{"formula": "MoW2S3Te3", "case": "isolated sheet", "xc": "GGA-PBE", "mean 2D Young's modulus [N/m]": 106.9}